DFT results

Within r2SCAN, CaAg2Ge2 [P4/nmm] is found to have a color coordinate L* of 77, a CIELAB red-green coordinate a* of 12, a CIE 1976 b* coordinate of 16 and a CIE 1976 a,b chroma of 20. Within r2SCAN, Y6C2Te3S [C2/m] is found to have a color coordinate L* of 66, a CIELAB red-green coordinate a* of -3, a CIE 1976 b* coordinate of 8 and a CIE 1976 a,b chroma of 9. Within r2SCAN, Cu4BiP10 [R3m] is found to have a modulus of elasticity in shear of 52.3 GPa, an E-modulus of 131 GPa, a Poisson's ratio σ of 0.25, a density of 4.66 g/cm^3, a K of 86.3 GPa and an elastic anisotropy (universal index) of 0.72. Within r2SCAN, Cu2Au5In [I4/mmm] is found to have a Re εr at 633 nm wavelength of -12 and an optical dielectric constant (imaginary part, 633 nm) of 6.7. Within r2SCAN, HfZr2Sn4Sb2 [C2] is found to have a modulus of the zirconium nuclear quadrupole coupling e²Qq/h of 8.93 MHz, a highest Zr NQR frequency of 2.65 MHz, an antimony electric field gradient (Vzz) of 14.6 ×10²¹ V/m², an electric field gradient asymmetry η at the antimony nucleus of 0.99, a modulus of the antimony nuclear quadrupole coupling e²Qq/h of 192 MHz and a highest Sb NQR frequency of 50.8 MHz. Within r2SCAN, RuRh4Pt4 [I4/mmm] is found to have a Ru 4d orbital occupancy per atom of 7.1, a centre of gravity of the occupied Ru 4d states with respect to the Fermi energy of -3.35 eV, a Rh 4d orbital occupancy per atom of 8.2, a centre of gravity of the occupied Rh 4d states with respect to the Fermi energy of -3.05 eV, a Pt 5d orbital occupancy per atom of 8.8 and a centre of gravity of the occupied Pt 5d states with respect to the Fermi energy of -3.86 eV. ZnScInSe3 [Cmcm] was studied in r2SCAN+rVV10, where its zinc electric field gradient (Vzz) equals -2.66 ×10²¹ V/m², its electric field gradient asymmetry η at the zinc nucleus equals 0.37, its modulus of the zinc nuclear quadrupole coupling e²Qq/h equals 7.85 MHz, its highest Zn NQR frequency equals 2.30 MHz, its scandium electric field gradient (Vzz) equals 1.89 ×10²¹ V/m² and its electric field gradient asymmetry η at the scandium nucleus equals 0.13. Within r2SCAN+rVV10, Sr2CaUAs4 [P2/m] is found to have an absolute local spin moment on U including SOC of 0.42 μB. Ca3Cr2Ti3O12 [Ia-3d] was studied in r2SCAN+U, where its Bader partial charge averaged over Ca sites equals 1.62 e, its Bader partial charge averaged over Cr sites equals 1.92 e, its Bader partial charge averaged over Ti sites equals 2.25 e and its Bader partial charge averaged over O sites equals -1.29 e. WFe5Al2 [I4/mmm] was studied in r2SCAN, where its Bader volume averaged over W sites equals 16.3 Å^3, its Bader volume averaged over Fe sites equals 13.9 Å^3 and its Bader volume averaged over Al sites equals 7.8 Å^3. Within r2SCAN, Ti8IrSn2 [Immm] is found to have an enthalpy of formation of -0.37 eV/atom. Within r2SCAN, Fe2Co [P-3m1] is found to have a logarithmic derivative of the magnetic moment with respect to volume of 0.46 and a K of 197 GPa.